Task: estimate the LAK on r2SCAN geometries result for InGaZnO<sub>4</sub>:Zr (R3m) at a doping concentration of 4.9×10²⁰ cm⁻³ (4% of In replaced) (Ga/Zn layer-ordered crystal, periodic neutral dopants, pristine r2SCAN cell, no SOC) (remark: the same calculation in HSE06 missed its lab check).
Answer: calculated dopant-induced band-gap change ΔE<sub>g</sub> between host-derived band edges 0.031 eV

Task: estimate the DD-PBE0 result for F occupying the oxygen site in amorphous 3:2:1 In-Ga-Zn oxide (O site coordinated by one Ga (1.87 Å), two Zn (2.04, 2.09 Å) and one In (2.10 Å) in the pristine host) (remark: a learned potential made the glass; not checked against measurements; one site in one model; one of its charges may have a lower form; includes a lasting rearrangement of the glass).
Answer: E<sub>CBM</sub> - E(+/-) -0.75 eV

Q: What does r2SCAN ΔSCF give for Ta on the Hf site next to Sn on the Hf site (Ta<sub>Hf</sub>–Sn<sub>Hf</sub>) in monoclinic HfO<sub>2</sub> (P2<sub>1</sub>/c, monoclinic) (charge +1, atom: Sn with 7 O at 2.02 to 2.51 Å, part of the defect) (remark: such values missed their lab check, which had only other elements)?
A: The Sn 3d BE shift referenced to the tin-on-hafnium defect with charge 0 is 0.20 eV, the initial-state contribution to the Sn 3d core-level shift relative to substitutional Sn on the Hf site in charge state 0 is 0.19 eV and the core-hole screening contribution to the Sn 3d binding-energy shift with respect to substitutional Sn_Hf with charge 0 is 0.01 eV.

Q: What does LAK ΔSCF on r2SCAN geometries give for a random atom in amorphous In-Zn mixed oxide with a molar In-to-Zn ratio of 1:1 (defect-free) (remark: not checked against measurements; a learned potential made the glass)?
A: The 1σ of the Zn 2p CLS (N = 14 sites) is 0.23 eV.

Q: What does r2SCAN+rVV10 give for a (0001) slab of GaN in the wurtzite structure between the SrO faces of shorted SrVO<sub>3</sub>(001) electrodes (8 cation planes thick, cubic perovskite SrVO3 strained to fit the film, abrupt single-domain model, at the interface that the polarization points away from) (remark: not checked against measurements; an electrode reconstructed)?
A: The vertical distance between the outermost film cations and the electrode's surface plane is 2.97 Å, the buckling of the first electrode layer is 0.57 Å, the net Bader charge on the half of the electrode adjacent to the interface is 3.62 e/nm², the Bader atomic charge averaged over the film's outermost N atoms is -1.61 e and the maximum protrusion of film nitrogen beyond the film's outermost cations is 0.70 Å.

Q: What does r2SCAN+rVV10 on rev-vdW-DF2 geometries give for an ordered monolayer of the thiol C12H10S (R-SH → RS* + H*, R = biphenyl-4-yl, H* on a surface anion) on uncoated AlN(10-10) substrate (1-molecule cell, 3.24 molecules/nm²) (remark: this kind of calculation missed its lab check; such changes were mostly too negative)?
A: The work function change upon coating (vacuum level shift, no band bending) is -0.44 eV.

Task: estimate the r²SCAN result for the 102 O atoms in In-Ga-Zn oxide (amorphous, 2:3:1 metal atomic ratio) (pristine, quenched model 3) (remark: not checked against measurements; a learned potential made the glass).
Answer: initial-state O 1s core-electron binding energy (CEBE) relative to the mean of all O atoms, averaged across the 9 with bonds to 2 Ga and 1 Zn -0.03 eV, mean O 1s core-level binding-energy shift in the initial-state approximation for the 5 sites bonded to 3 Ga, with respect to the mean of all O sites 0.43 eV, initial-state O 1s core-electron binding energy (CEBE) relative to the mean of all O atoms, averaged across the 12 with bonds to 2 In and 1 Ga -0.39 eV, initial-state O 1s core-electron binding energy (CEBE) relative to the mean of all O atoms, averaged across the 7 with bonds to 2 In and 2 Ga 0.44 eV, average O 1s binding energy of the 8 atoms bound to 2 In, 1 Ga and 1 Zn relative to that of all O atoms (initial-state approximation) 0.00 eV and initial-state O 1s core-electron binding energy (CEBE) relative to the mean of all O atoms, averaged across the 5 with bonds to 3 In and 1 Ga 0.18 eV

Task: estimate the r2SCAN+rVV10 result for the band of the Si-O stretch of OH bonded to Hf and Si (one mode per cell) at the reacting site after the step O-H* + HfI4 → O-HfI3* + HI on α-cristobalite SiO2(101) with 4.9 single silanols per nm² (1.6 nm² cell) (remark: not checked against measurements; the product may have lower forms; less sure, as it couples to atoms that were held).
Answer: infrared intensity per cell for polarization perpendicular to the surface 40 km/mol

Task: estimate the r2SCAN+rVV10//rev-vdW-DF2 result for the reaction Ru(C2H5)Cp(CO)2* + O* → Ru(CH3CH)Cp(CO)2* + OH* on Ru(0001) precovered with 7.5 O per nm² (in-plane cell area 1.59 nm²) (remark: the same calculation in rev-vdW-DF2 missed its lab check on clean surfaces' barriers; an adsorbed state may be short-lived).
Answer: activation barrier with respect to the separately adsorbed reactants 1.47 eV

Task: estimate the HSE06 ΔSCF on r2SCAN+rVV10 geometries result for an N atom (in C2H6N; bonded to 2 C, and to Al of the surface) of reacted Ta(NMe2)5 (split into C8H24N4Ta (on Al and O) and C2H6N (on Al)) on clean (0001) face of Al<sub>2</sub>O<sub>3</sub> in the alpha phase (coverage 0.73 × 10¹⁴ cm⁻²) (remark: not checked against measurements; other products may be lower).
Answer: N 1s core-level shift vs. N bonded to 2 C and Ta in gas-phase Ta(NMe2)5, averaged over 5 such atoms -0.91 eV

Q: What does r2SCAN+rVV10 give for the band of the symmetric N-C stretch of CH3 bonded to N (one mode per cell) at the reacting site after the step SiMe3(NMe2) → SiMe3* + NMe2* on clean (110) surface of molybdenum (in-plane cell area of 1.1 nm²) (remark: not checked against measurements; the product may have lower forms)?
A: The infrared intensity per cell for polarization perpendicular to the surface is 6.9 km/mol.

Task: estimate the transition-state theory on RPBE//r2SCAN+rVV10 result for the etch step NF3(g) → F (on 1 Si) + NF2 (on 1 Ge) (NF3 breaking its N-F bond) on bare Si<sub>0.5</sub>Ge<sub>0.5</sub>(100) with buckled dimers (p(2×2)) (simulation cell of 1.22 nm²) (remark: not checked against measurements; one random arrangement of the alloy).
Answer: decadic logarithm of the barrier-crossing frequency per vacant site in s⁻¹ from the gas at 1 Torr and 25 °C -3.8, decadic logarithm of the barrier-crossing frequency per vacant site in s⁻¹ from the gas at 1 Torr and 250 °C -1.1 and decadic logarithm of the barrier-crossing frequency per vacant site in s⁻¹ from the gas at 1 Torr and 600 °C 0.6